Calculated properties

CoNiAs (F4̄3m, cubic), (110) facet, film 3.8 angstroms in thickness by DFT-r2SCAN → calculated band gap 0.00 eV
Pt₇Ni₂, film with its surfaces parallel to the (112̄0) planes, thickness ≈ 7 Å, indexed as {211} in the underlying cubic cell, Au substituted for the outermost Pt by DFT-PBEsol → DOS within ~0.2 eV of E_F 1.445 states/eV per atom, degree of spin polarisation around E_F -37.96 %, largest local magnetic moment (spin contribution) 0.838 Bohr magnetons